Simulation summary

[HSE06-D3(BJ)//r2SCAN+rVV10] hydroxylated low-cristobalite SiO₂(101) with 4.9 non-geminal silanols per nm², etch step (*O)3SiF + HF(g) → (*O)2SiF2 + *OH (HF breaking the Si-O back bond), 1.63 nm² cell (remark: r2SCAN+rVV10 missed its lab check on barriers): intrinsic activation energy (relative to the adsorbed reactant) = 1.61 eV, apparent activation barrier relative to the separated reactants = 0.99 eV, backward reaction barrier = 0.76 eV
[r2SCAN+rVV10] clean silicon (001) surface with a 2×1 reconstruction, reaction SiH3CH3(g) → SiH2CH3* + H* (dissociative adsorption) at facing atoms of two dimer rows (bare Si and bare Si), 2.36 nm² cell (remark: this method missed its lab check on barriers; a lower path may exist; a state with two lone dangling bonds may have a lower, spin-polarized form): activation barrier from the adsorbed state = 0.04 eV, relative energy of the transition state (zero = separated reactants) = -0.58 eV, backward reaction barrier = 1.57 eV, energetic span of the reaction path (largest rise from any state to a later one) = 0.04 eV